First-principles data

We ran GGA-PBE on neutral Ti_i in AsTi (P63/mmc, no. 194) (32-site supercell) and found that its maximum host-atom displacement Δr_max is 0.223 angstrom.

We ran PBE+D4 on the (110) surface of zinc-blende GaAs (F-43m) (16.3 Å film) and found that its electron affinity (EA) is 4.21 eV. When it is measured, the electron affinity is 4.07 eV (single crystal, (110) face, photoelectric threshold minus gap).